| Compound | System | Theory | Metastable acceptor ionization energy (0/-) [eV] | Metastable (0/-) CTL below the CBM [eV] | Metastable (-/2-) CTL above the VBM [eV] | Metastable (-/2-) CTL below the CBM [eV] |
|---|---|---|---|---|---|---|
| monoclinic hafnia | O-site S paired with Hf-site Mg (S<sub>O</sub>–Mg<sub>Hf</sub>) | HSE06 | 3.11 | 2.57 | 2.08 | 3.61 |